First-principles data

According to BLYP, Al3InAs4 in P-43m (remark: doubtful) has an average ε$_∞$ of 11.61 and a direction-averaged n(0) of 3.407.
At the r2SCAN+rVV10 level, monoclinic HfZrSe$_2$Te$_2$ in P2/m shows a lowest zone-center optical phonon frequency (negative if imaginary) of 58.65 cm⁻¹.
At the hybrid DFT (HSE06) level, tetragonal Zr-Zn-In compound Zr$_4$Zn$_3$In in P4/mmm (remark: without LO-TO splitting) shows a top zone-centre optical mode of 250 cm⁻¹.
According to vdW-DF-cx, trigonal titanium nitride (Ti$_2$N) in P$\bar{3}$m1 has a mean density of states in a window of roughly ±0.2 eV centred on E$_F$ of 1.059 states/eV per atom and an average Fermi velocity of 2.147 10⁵ m/s.
According to GFN1-xTB (tight binding), wurtzite BP in P6$_3$mc ((11$\bar{2}$0) biaxial strain, ε$_∥$ = +2.25%, ε$_⊥$ = 0) has a lowest zone-center optical phonon frequency (negative if imaginary) of 195.9 cm⁻¹.
At the hybrid DFT (HSE06) level, In2AlGaTe3Se in Cm shows an average distance from Se to its 2 nearest neighbors of 2.423 Å and an average distance from Te to its 2 nearest neighbors of 2.634 Å.
At the DFT (r2SCAN) level, monoclinic Hf-Cd-Ga compound HfCdGa$_2$ in C2/m shows a cell length a of 5.991 Å, a b-axis lattice constant of 5.987 Å, a length of lattice vector c of 3.996 Å, a volumetric mass density of 9.971 g/cm³, a mean distance to the closest neighbouring atom of 2.908 Å and an average distance from Cd to its 12 nearest neighbors of 2.939 Å.
At the DFT (PBEsol) level, SrBi2O4 in C2/m shows a static ε$_r$ of 27.0.
According to optB88-vdW, rhombohedral SrCdICl$_3$ in R3m has a m$_e$* of 0.50 mₑ.
At the hybrid DFT (HSE06) level, In4AsP3 in Pm-3m (-2% uniaxial strain along [110]) (remark: without LO-TO splitting) shows a top zone-centre optical mode of 266 cm⁻¹.
According to DFT (PBEsol), cubic Nb-In-Sn compound Nb$_6$InSn in Pm$\bar{3}$ (uniaxially strained by -2% along [001]) (remark: doubtful) has a strain-induced change in total energy of 4.316 meV per atom.
At the hybrid DFT (HSE06) level, monoclinic magnesium zinc selenide (MgZn$_3$Se$_4$) in Pm shows a m$_e$* of 0.15 mₑ.
At the SevenNet-0 (machine-learned potential) level, InSnSb in P3m1 (+1.5% uniaxial strain along [0001], other dimensions held) (remark: without LO-TO splitting) shows a top zone-centre optical mode of 102 cm⁻¹.
At the DFT (r2SCAN) level, tetragonal cadmium indium sulfide (CdIn$_2$S$_4$) in P$\bar{4}$2m shows a computed minimum direct energy gap of 1.858 eV. Experiment gives CdIn2S4 (spinel, Fd-3m) a smallest direct gap of 2.62 eV (300 K, allowed transition, optical).
According to DFT (PBEsol), tetragonal magnesium cadmium zinc telluride (Mg$_2$CdZnTe$_4$) in P$\bar{4}$m2 ((110) in-plane biaxial strain of +2%) has an atomic volume of 32.6 Å³ per atom.
According to optB88-vdW, Lu4CS2 in Cmmm has a formation energy from the elements of -1.44 eV atom⁻¹.